Simulation summary

| Compound | Case | Theory | Remark | Result |
|---|---|---|---|---|
| amorphous HfO2 with 6.7 OH per nm² | reaction [C6H5N]H* + ZrCp(NMe2)3 → [C6H5N]Zr(C5H5)(NMe2)2* + HNMe2 (ZrCp(NMe2)3 = (cyclopentadienyl)tris(dimethylamido)zirconium) at a full inhibitor layer of aniline (bound by aniline + OH* → C6H6N* + H2O; 4.2 per nm²), 1.19 nm² cell | ωB97M-V//r2SCAN+rVV10 | not checked against measurements; from a constrained structure, not a true saddle; one patch of a glass that a learned potential made | transition-state energy (relative to the separated reactants) 2.41 eV; activation barrier (from the adsorbed state) 3.27 eV |
| W(110), with half a layer of O in threefold hollows (2×1) | reaction Ru(EtCp)2 → C14H17Ru* + H* (by C-H scission, on the surface's metal atoms; Ru(EtCp)2 = bis(ethylcyclopentadienyl)ruthenium) at a full inhibitor layer of aniline (bound by aniline → C6H6N* + ½ H2; 3.5 per nm²), 1.70 nm² cell, gas at 10 Pa | transition-state theory on r2SCAN+rVV10 | not checked against measurements; an unconfirmed saddle; assumes that the H is carried off; the inhibitors move aside, over an unknown barrier; with estimated vibrations | log10 of the net rate per site in s⁻¹, ignoring competing reactions (150 °C) -22.6; log10 of the net rate per site in s⁻¹, ignoring competing reactions (250 °C) -18.5; log10 of the net rate per site in s⁻¹, ignoring competing reactions (350 °C) -15.6 |
| bare TiN(100) | reaction Cu(dmap)2 → Cu(dmap)* + dmap* (Cu(dmap)2 = bis(1-dimethylamino-2-propoxo)copper) at a full inhibitor layer of aniline (bound by aniline → C6H6N* + ½ H2; 4.5 per nm²), 1.78 nm² cell, gas at 10 Pa | transition-state theory on optB88-vdW//r2SCAN+rVV10 | not checked against measurements; a surface atom is drawn up, over an unknown barrier; from a constrained structure, not a true saddle; with estimated vibrations | log10 of the reaction probability per collision (250 °C) -43.4 |
| a-SiO2 (4.1 OH/nm²) | reaction [C5H13O2Si]* + Ru(PhEt)(Et-chd) → [C5H13O2Si]Ru(PhEt)* + Et-chd (Ru(PhEt)(Et-chd) = (1-ethyl-1,4-cyclohexadiene)(ethylbenzene)ruthenium) at a full inhibitor layer of trimethoxy(propyl)silane (bound by Si(nPr)(OMe)3 + H* → SiC5H13O2* + CH4O; 2.8 per nm²), 1.45 nm² cell, gas at 10 Pa | transition-state theory on optB88-vdW//r2SCAN+rVV10 | not checked against measurements; from a constrained structure, not a true saddle; one patch of a glass that a learned potential made; the constraint may raise the top; the slab has a lower form; the true top may be higher; with estimated vibrations | log10 of the rate constant of the reaction from the adsorbed state in s⁻¹ (250 °C) -15.8 |